First-principles data

* Sr5PbTe6 in P-31m: r2SCAN0 calculated direct band gap 3.846 eV
* Cs2AgRhCl6 in Fm-3m: M05 calculated direct band gap 3.212 eV, median optical transition energy 10.31 eV